First-principles data

oxygen vacancy with 2 incorporated fluorine atoms near the interface of amorphous Al₂O₃ on amorphous InGaZnO₄, within non-crystalline InGaZnO₄, 0.2 Å from interface no. 1 / r2SCAN meta-GGA (remark: one site in one model; a lower structure may be missing; not checked against measurements) / E_bind (>0 if bound) with respect to 2 separate F_i at 6.3 Å inside a-InGaZnO₄, EF at the a-InGaZnO₄ valence-band maximum 1.54 eV